Simulation summary

| formula | space group | theory | result |
|---|---|---|---|
| Y$_2$NiCu$_3$ | Pmm2, no. 25 | r2SCAN meta-GGA | volume-normalized absorption cross section of a small nanosphere in water (400–700 nm) 21 μm²/μm³; volume-normalized absorption cross section of a small nanosphere in water (700–1350 nm) 4.7 μm²/μm³ |
| V$_2$RhPtH | P4/mmm, no. 123 | r2SCAN meta-GGA | unsigned on-site spin magnetic moment (V, w/ SOC) 0.74 Bohr magnetons |
| ScMg | P4/nmm, no. 129 | r2SCAN meta-GGA | volume-normalized absorption cross section of a small nanosphere in water (400–700 nm) 17 μm²/μm³; volume-normalized absorption cross section of a small nanosphere in water (700–1350 nm) 4.8 μm²/μm³ |
| La$_2$Co$_2$Sn | Cmmm, no. 65 | r²SCAN+SOC | magnetocrystalline anisotropy constant 1.19 MJ/m³; magnetocrystalline energy 0.44 meV per magnetic atom |
| YbO$_2$ | C2/m, no. 12 | r2SCAN meta-GGA | net magnetization 0.00 Bohr magnetons per atom |
| BaSe$_2$ | I4$_1$/amd, no. 141 | HSE06 hybrid DFT | theoretical band gap 1.53 eV |
| V$_{12}$GaSi$_3$ | Pmmm, no. 47 | r2SCAN meta-GGA | DOS(E$_F$) 1.11 per eV per atom |
| CaLa$_2$Ni$_2$ | P4/mbm, no. 127 | r2SCAN meta-GGA | ρλ product along the least favorable axis 18.5 ×10⁻¹⁶ Ω m² |